Simulation summary

interstitial F in a TiN(001)/a-HfO2/TiN(001) stack, 9.1 Å from the electrode's outer plane at interface 2, in the amorphous HfO2, 8.6×10¹³ per cm² / r²SCAN (remark: one site in one model; the defect moves or rebonds away from this site; includes a wider rearrangement of the stack; only one void was searched; not checked against measurements) / defect formation energy, E_F set by the metal electrode, μ from the total energy of the F2 molecule: -4.54 eV